Calculated properties

transition-state theory on r2SCAN+rVV10 predicts that a single B atom adsorbed on Ir(100) (remark: this method missed its lab check on barriers) has a site-to-site jump frequency per path along the easiest direction at 25 °C of 3.3e-17 s⁻¹, a site-to-site jump frequency per path along the easiest direction at 100 °C of 2.7e-11 s⁻¹, a site-to-site jump frequency per path along the easiest direction at 250 °C of 0.00015 s⁻¹ and a site-to-site jump frequency per path along the easiest direction at 400 °C of 0.85 s⁻¹. transition-state theory on PBEsol with r2SCAN+rVV10's prefactor gives a single Ti adatom on Al(111) under 1.5% of biaxial compression (remark: not checked against measurements) a site-to-site jump frequency per path along the easiest direction at 25 °C of 6.2e+10 s⁻¹ and a site-to-site jump frequency per path along the easiest direction at 100 °C of 1.3e+11 s⁻¹. transition-state theory on r2SCAN+rVV10 with PBEsol's prefactor predicts that a single Ni adatom on Rh(111) under 3% of biaxial compression (remark: not checked against measurements; functionals disagree on its spin; the slab's magnetism may be an artefact) has a site-to-site jump frequency per path along the easiest direction at 25 °C of 2e+09 s⁻¹, a site-to-site jump frequency per path along the easiest direction at 100 °C of 8.3e+09 s⁻¹, a site-to-site jump frequency per path along the easiest direction at 250 °C of 4.2e+10 s⁻¹ and a site-to-site jump frequency per path along the easiest direction at 400 °C of 1e+11 s⁻¹. transition-state theory on r2SCAN+rVV10 with PBEsol's prefactor gives a single Nb atom adsorbed on Mo(100) (remark: this method missed its lab check on barriers; the slab's magnetism may be an artefact) a site-to-site jump frequency per path along the easiest direction at 25 °C of 2.1e-05 s⁻¹, a site-to-site jump frequency per path along the easiest direction at 100 °C of 0.059 s⁻¹, a site-to-site jump frequency per path along the easiest direction at 250 °C of 520 s⁻¹ and a site-to-site jump frequency per path along the easiest direction at 400 °C of 80000 s⁻¹.